Crystal & Symmetry & Method & Remark & Incompressibility [GPa] \\
\hline
lutetium titanium germanide LuTiGe$_4$ & Amm2 & DFT (PBEsol) & doubtful: it relaxed to a cell whose proportions differ from the given one's by over 8% & 99 \\
Ba$_3$SeO$_6$ & R$\bar{3}$ & MACE-MPA-0+D3(BJ) (machine-learned potential) & - & 95 \\